First-principles data

Compound & Space group & Method & Result \\
\hline
KCaBr3 & Pnma & r2SCAN+rVV10 & calculated E$_g$^dir 5.43 eV \\
scheelite-type silver perrhenate & - & DFT-r2SCAN & calculated E$_g$^dir 2.57 eV; calculated band gap with SOC 2.37 eV \\